| formula | space group | system | functional | formation enthalpy [eV] |
|---|---|---|---|---|
| Al2In6P7Sb | R3m | neutral P-on-In antisite defect (P_In) (site 4 of 6), vs. pure elements, 48 atoms/cell | DFT-PBEsol | 0.75 |
| CoFeP4 | P2/m | neutral Co vacancy defect (v_Co), vs. pure elements, 24 atoms/cell | MACE-MPA-0 (machine-learned potential) | 3.08 |